Simulation summary

Crystal  Space group  System  Method  Remark  Electron effective mass m* [mₑ]  observed
AlIn2O6Sc  R3, #146  -4.5% uniaxial strain along [0001]  GGA-PBE  -  0.32  -
ordered Mg0.75Zn0.25O  Imm2, #44  -1% uniaxial strain along [100]  rSCAN  -  0.33  -
MgCrO4  Cmcm  +2% uniaxial strain along [001], other dimensions held  optB88-vdW  -  2.68  -
HfO6Zr2  I4/mmm, #139  -  GGA-PBE  -  0.82  -
ordered GaP0.5As0.5  P3m1, #156  -0.8% uniaxial strain along [0001]  DFT-LDA  -  0.17  -
ZrPtS2Se2  Pm  -  GGA-PBE  doubtful  0.51  -
ZnTiO3  C2/m  -  DFT-LDA  -  1.44  -
Bi2Sb4Te9  -  freestanding sheet  PW91  -  0.10  -
HfO2 (hafnium(IV) oxide)  P4_2/nmc, #137  -0.5% biaxial strain in the (001) plane  SCAN  -  0.88  -
HgBe3S2Se2  Pmm2  +1% biaxial strain in the (010) plane  PBEsol+D3(BJ)  -  0.22  -
ordered In0.5Al0.5N  P3m1, #156  -1.5% uniaxial strain along [0001]  GGA-PBEsol  -  0.14  -
Al3As7Ga3In  Cm, #8  on the lattice of InGa3Al3P7  GGA-PBEsol  doubtful  0.31  -
In3Ga2AlN6  Cm  -0.5% uniaxial strain along [001]  GGA-PBE  -  0.09  -
O6PbSrTi2  P4/mmm, #123  +1% biaxial strain in the (001) plane  r2SCAN+rVV10  -  0.66  -
O5WZr  I4mm, #107  at 10 GPa  DFT-LDA  doubtful  0.40  -
O5PbS2  P2_1/c, #14  on the lattice of PbSe2O5  GGA-PBEsol  -  2.27  -
ordered In0.25Ga0.25Al0.5N  P3m1, #156  +1% biaxial strain in the (11-20) plane  GGA-PBE  -  0.22  -
rock-salt rubidium fluoride  Fm-3m, #225  -3% biaxial strain in the (110) plane, other dimensions held  PBE+D4  -  0.47  -
GeO6Si2  C2/c, #15  -  GGA-PBEsol  -  0.50  -
HfCl4 (hafnium(IV) chloride)  P2/c, #13  -1% uniaxial strain along [001]  PBE+D3(BJ)  -  2.57  -
BiLiSeTe  Pmn2_1, #31  +3% uniaxial strain along [001]  GGA-PBEsol  -  0.38  -
ordered CuIn0.5Ga0.5O2  P-3m1, #164  +2% uniaxial strain along [0001], other dimensions held  GGA-PBEsol  -  0.44  -
BP (boron monophosphide)  P-6m2, #187  -  GLLB-SC  -  0.36  BP (zincblende, F-43m): electron mass = 0.67 m_e (300 K)
ordered InP0.8As0.2  Cm, #8  -  AM05  -  0.03  -